Task: estimate the HSE06 result for intermetallic MgScCu4 in F-43m, cubic.
Answer: softest optical mode frequency at q = 0 (negative if unstable) 106.4 1/cm

Task: estimate the PET-OMAD-S (machine-learned potential) result for intermetallic LiZrRuBi in F-43m, cubic.
Answer: softest optical mode frequency at q = 0 (negative if unstable) 147.5 1/cm, average κ_L at 300 K 6.359 W m-1 K-1 and Tr(κ_L)/3 at 300 K with zero isotopic mass variance 6.552 W m-1 K-1

Q: What does r²SCAN give for intermetallic In4Bi in P-3m1, trigonal (under uniaxial strain of +1.6% in the [1-100] direction)?
A: The softest optical mode frequency at q = 0 (negative if unstable) is 16.31 1/cm.

Q: What does rVV10 give for CoSi2N2S2 in C2/m, monoclinic (2 GPa)?
A: The softest optical mode frequency at q = 0 (negative if unstable) is 97.56 1/cm.

Task: estimate the SevenNet-l3i5 (machine-learned potential) result for yttrium scandium indium nitride (Y2ScInN4) in Cmmm, orthorhombic.
Answer: softest optical mode frequency at q = 0 (negative if unstable) 106.8 1/cm

Q: What does r²SCAN give for CsC2O2 in C2/m, monoclinic?
A: The softest optical mode frequency at q = 0 (negative if unstable) is 55.38 1/cm, the mean electronic dielectric constant ε_∞ is 2.650 and the isotropically averaged refractive index n(λ → ∞) is 1.628.

Q: What does r²SCAN give for Mg4STe3 in R3m, rhombohedral?
A: The softest optical mode frequency at q = 0 (negative if unstable) is 32.90 1/cm, the mean electronic dielectric constant ε_∞ is 4.748, the isotropically averaged refractive index n(λ → ∞) is 2.179 and the n_e − n_o is -0.009.

Task: estimate the PBEsol result for Zr3RuZn2 in P4/mmm.
Answer: softest optical mode frequency at q = 0 (negative if unstable) 84.82 1/cm

Q: What does PBEsol give for intermetallic VAu7 in Fm-3m, cubic (cell parameters taken from VRh7)?
A: The softest optical mode frequency at q = 0 (negative if unstable) is 85.01 1/cm.

Task: estimate the SevenNet-0 (machine-learned potential) result for chromium silicide (Cr3Si) in Fm-3m, cubic (under uniaxial strain of +1.6% in the [001] direction).
Answer: softest optical mode frequency at q = 0 (negative if unstable) 26.53 1/cm

Task: estimate the r2SCAN+D3(BJ) result for WMo2S2Se4 in Cm, monoclinic (under uniaxial strain of -1.2% in the [010] direction).
Answer: softest optical mode frequency at q = 0 (negative if unstable) 96.39 1/cm

Task: estimate the PBEsol result for HfPtPdCu in I-4m2.
Answer: softest optical mode frequency at q = 0 (negative if unstable) 125.9 1/cm